Calculations on a Si dangling bond (backed by three O) near the interface of SiO2 on Si(001) (model 4) (3.3 Å into the amorphous SiO2 from interface 1, Fermi level at the VBM of Si, against H2 molecules) with r2SCAN meta-GGA (remark: one site in one model; its depth differs with its charge; not checked against measurements) yield a formation energy in charge state +1, referenced to the H-passivated site of 1.44 eV.
With HSE06 hybrid DFT, we obtain for an N dangling bond (backed by two Si) near the interface of SiO2 on Si3N4 (model 2) (1.2 Å into the amorphous Si3N4 from interface 2, Fermi level at the VBM of amorphous Si3N4, against H2 molecules) (remark: one site in one model; not checked against measurements) a formation energy in charge state +1, referenced to the H-passivated site of 2.67 eV, a formation energy in charge state 0, referenced to the H-passivated site of 2.78 eV and a formation energy in charge state -1, referenced to the H-passivated site of 4.33 eV.
Calculations on a Si dangling bond (backed by two Si and one Ge, a model of the Pb1 centre) near the interface of SiO2 on Si0.75Ge0.25(001) coherently strained to Si (1.0 Å into the Si0.75Ge0.25 from interface 1, Fermi level at the VBM of Si0.75Ge0.25, against H2 molecules) with HISS (remark: one site in one model; not checked against measurements) yield a formation energy in charge state +1, referenced to the H-passivated site of 1.18 eV, a formation energy in charge state 0, referenced to the H-passivated site of 1.13 eV and a formation energy in charge state -1, referenced to the H-passivated site of 2.24 eV.
Calculations on an As dangling bond (backed by two Ga and one In) near the interface of Al2O3 on In0.5Ga0.5As(110) (0.6 Å into the In0.5Ga0.5As from interface 1, the upper (110) face of In0.5Ga0.5As against Al2O3, Fermi level at the VBM of In0.5Ga0.5As, against H2 molecules) with HISS (remark: one site in one model; the defect moves or rebonds away from this site; not checked against measurements) yield a formation energy in charge state -1, referenced to the H-passivated site of 0.08 eV.
With HSE06 hybrid DFT, we obtain for Si DB with Si_2O backbonding near the interface of HfO2/SiO2/Si(001) (0.6 Å into the Si from interface 1, the upper (001) face of Si against SiO2, Fermi level at the VBM of Si, against H2 molecules) (remark: one site in one model; not checked against measurements) a formation energy in charge state +1, referenced to the H-passivated site of 0.85 eV, a formation energy in charge state 0, referenced to the H-passivated site of 1.26 eV and a formation energy in charge state -1, referenced to the H-passivated site of 2.61 eV.
With r2SCAN meta-GGA, we obtain for Ge dangling bond with two Ge and one O back bonds near the Ge(001)/Al2O3 interface (0.8 Å into the Ge from interface 1, the upper (001) face of Ge against Al2O3, Fermi level at the VBM of Ge, against H2 molecules) (remark: one site in one model; not checked against measurements) a formation energy in charge state 0, referenced to the H-passivated site of 0.79 eV and a formation energy in charge state -1, referenced to the H-passivated site of 0.69 eV.
Calculations on an N dangling bond (backed by two Si) near the interface of Si3N4 on Si(001) (0.1 Å into the amorphous Si3N4 from interface 2, Fermi level at the VBM of Si, against H2 molecules) with HSE06 hybrid DFT (remark: one site in one model; not checked against measurements) yield a formation energy in charge state +1, referenced to the H-passivated site of 3.35 eV, a formation energy in charge state 0, referenced to the H-passivated site of 2.47 eV and a formation energy in charge state -1, referenced to the H-passivated site of 2.53 eV.
With HSE06 hybrid DFT, we obtain for a Ge dangling bond (backed by two Si and one Ge) near the interface of SiO2 on relaxed Si0.25Ge0.75(001) (1.4 Å into the Si0.25Ge0.75 from interface 1, Fermi level at the VBM of Si0.25Ge0.75, against H2 molecules) (remark: one site in one model; not checked against measurements) a formation energy in charge state +1, referenced to the H-passivated site of 0.84 eV, a formation energy in charge state 0, referenced to the H-passivated site of 0.79 eV and a formation energy in charge state -1, referenced to the H-passivated site of 1.31 eV.
With HSE06 hybrid DFT, we obtain for an N dangling bond (backed by two Ga and one Al) near the interface of SiO2 on the polar faces of Al0.25Ga0.75N (1.1 Å into the Al0.25Ga0.75N from interface 2, the N face, (000-1), of Al0.25Ga0.75N against SiO2, Fermi level at the VBM of Al0.25Ga0.75N, against H2 molecules) (remark: one site in one model; not checked against measurements) a formation energy in charge state 0, referenced to the H-passivated site of 2.70 eV and a formation energy in charge state -1, referenced to the H-passivated site of 4.45 eV.
Calculations on a near-interface N dangling bond back-bonded to two Si for Si4O5N2 on Si(001) (4.5 Å deep in amorphous Si4O5N2 measured from interface 2, Fermi level at the VBM of Si, H2 molecules as reservoir) with HSE06 hybrid DFT (remark: one site in one model; not checked against measurements) yield a formation energy in charge state 0, referenced to the H-passivated site of 2.76 eV and a formation energy in charge state -1, referenced to the H-passivated site of 2.42 eV.
With HSE06 hybrid DFT, we obtain for a near-interfacial dangling bond on a C atom that replaces a top-layer Si and bonds to three other C atoms in SiO2-covered polar-face 4H-SiC (model 4) (1.1 Å into the 4H-SiC from interface 1, the Si face, (0001), of 4H-SiC against SiO2, Fermi level at the VBM of 4H-SiC, against H2 molecules) (remark: one site in one model; not checked against measurements) a formation energy in charge state +1, referenced to the H-passivated site of 0.34 eV, a formation energy in charge state 0, referenced to the H-passivated site of 1.81 eV and a formation energy in charge state -1, referenced to the H-passivated site of 5.17 eV.
With HSE06 hybrid DFT, we obtain for an N dangling bond (backed by two Si) near the interface of Si3N4 on the polar faces of GaN (3.4 Å into the amorphous Si3N4 from interface 2, the N face, (000-1), of GaN against Si3N4, Fermi level at the VBM of GaN, against H2 molecules) (remark: one site in one model; not checked against measurements) a formation energy in charge state 0, referenced to the H-passivated site of 2.15 eV and a formation energy in charge state -1, referenced to the H-passivated site of 3.86 eV.
With r2SCAN meta-GGA, we obtain for Ge dangling bond with two Ge and one O back bonds near the Ge(001)/HfO2 interface (0.3 Å into the Ge from interface 2, the lower (001) face of Ge against HfO2, Fermi level at the VBM of Ge, against H2 molecules) (remark: one site in one model; not checked against measurements) a formation energy in charge state +1, referenced to the H-passivated site of 1.14 eV, a formation energy in charge state 0, referenced to the H-passivated site of 0.71 eV and a formation energy in charge state -1, referenced to the H-passivated site of 0.56 eV.
With HISS, we obtain for an O dangling bond backed by one Hf near the amorphous HfO2/monolayer MoS2 interface (2.0 Å into the amorphous HfO2 from interface 1, Fermi level at the VBM of monolayer MoS2, against H2 molecules) (remark: one site in one model; not checked against measurements) a formation energy in charge state +1, referenced to the H-passivated site of 2.04 eV, a formation energy in charge state 0, referenced to the H-passivated site of 3.07 eV and a formation energy in charge state -1, referenced to the H-passivated site of 4.07 eV.
Calculations on an O(Hf)3 dangling-bond defect near the a-HfO2/ML-WS2 interface (1.5 Å into the amorphous HfO2 from interface 2, Fermi level at the VBM of monolayer WS2, against H2 molecules) with HSE06+D3(BJ) (remark: one site in one model; not checked against measurements) yield a formation energy in charge state 0, referenced to the H-passivated site of 2.73 eV and a formation energy in charge state -1, referenced to the H-passivated site of 2.66 eV.
Calculations on a Si dangling bond backed by two Si and one Ge near the interface of the HfO2/SiO2 stack on Si0.5Ge0.5(001) strained to Si (0.6 Å into the Si0.5Ge0.5 from interface 4, the lower (001) face of Si0.5Ge0.5 against SiO2, Fermi level at the VBM of Si0.5Ge0.5, against H2 molecules) with HISS (remark: one site in one model; not checked against measurements) yield a formation energy in charge state +1, referenced to the H-passivated site of 1.48 eV, a formation energy in charge state 0, referenced to the H-passivated site of 1.12 eV and a formation energy in charge state -1, referenced to the H-passivated site of 1.71 eV.
Calculations on an N dangling bond with three Ga back bonds close to the interface of SiO2 on (1-100) GaN (0.9 Å into the GaN from interface 2, Fermi level at the VBM of GaN, against H2 molecules) with HISS (remark: one site in one model; not checked against measurements) yield a formation energy in charge state 0, referenced to the H-passivated site of 2.74 eV and a formation energy in charge state -1, referenced to the H-passivated site of 4.70 eV.